Calculated properties

Ca-deficient perovskite CaTiO3 with 1 Ca-site vacancy and 2 Ca-site Gd per 8 f.u., most stable of the arrangements considered, mechanically free, symmetry Pm, pseudocubic a, b, c from shortest to longest by r2SCAN+rVV10 (remark: not checked against measurements; the perovskite cell's tilts and polarity may come from its cation order; the cell is polar, so this may be a frozen ferroelectric's response; includes local shifts around the defects) -> ionic polarisation using formal charges 18.3 μC/cm2
Ca-doped Sr4Ti3O10 (Ruddlesden-Popper phase, 2 Sr replaced per 2 formula units), lowest arrangement found, stress-free, space group Pc, the ideal Ruddlesden-Popper cell's axes a ≤ b by PBEsol (remark: not checked against measurements; the Ruddlesden-Popper cell can't hold tilts that may lower it; the cell is polar, so this may be a frozen ferroelectric's response; includes local shifts around the defects) -> ionic polarisation using formal charges 8.4 μC/cm2
bismuth- and potassium-codoped perovskite BaTiO3, 1 Bi and 1 K for Ba per 8 formula units, lowest-energy configuration found, zero stress, space group P4mm, pseudocubic axes with a ≤ b ≤ c by LDA (remark: not checked against measurements; functionals give different space groups; the cell is polar, so this may be a frozen ferroelectric's response; includes local shifts around the defects) -> ionic polarisation using formal charges 28.8 μC/cm2
rutile TiO2 with 2 Sc for Ti and 1 O vacancy in 8 formula units, lowest arrangement found, (101) film clamped to the lattice of IrO2, space group P1, the ideal rutile cell's axes by r2SCAN+rVV10 (remark: not checked against measurements; the film keeps a shear from its dopants' order; undoped rutile TiO2 comes out much too soft; includes local shifts around the defects) -> ionic polarisation using formal charges 7.0 μC/cm2
(110) superlattice composed of the perovskites SrTiO3 and SrHfO3, 2/2 period, free-standing, monoclinic Pc, apc ≤ bpc by LDA (remark: not checked against measurements; the cell is polar, so this may be a frozen ferroelectric's response; omits the quantum motion that keeps real SrTiO3 non-polar) -> ionic polarisation using formal charges 10.8 μC/cm2
Pb-doped Sr4Ti3O10 (Ruddlesden-Popper phase, 1 Sr replaced per 2 formula units), zero-stress geometry, space group P1, axes taken from the ideal Ruddlesden-Popper cell, a ≤ b by LDA (remark: not checked against measurements; the cell is polar, so this may be a frozen ferroelectric's response; includes local shifts around the defects) -> ionic polarisation using formal charges 4.5 μC/cm2
Zr-alloyed PbTiO3 perovskite with 4 Zr on the Ti sublattice per 8 formula units, single quasirandom supercell relaxed to zero stress, Cc, pseudocubic axes ordered a ≤ b ≤ c by LDA (remark: not checked against measurements; the cell is polar, so this may be a frozen ferroelectric's response; includes local shifts around the defects) -> ionic polarisation using formal charges 43.4 μC/cm2
a (001) superlattice of perovskite BaTiO3 and BaSnO3, 3 and 1 cation planes in turn, stress-free, space group Amm2, pseudocubic axes a ≤ b by r2SCAN+rVV10 (remark: not checked against measurements; the cell is polar, so this may be a frozen ferroelectric's response) -> ionic polarisation using formal charges 20.0 μC/cm2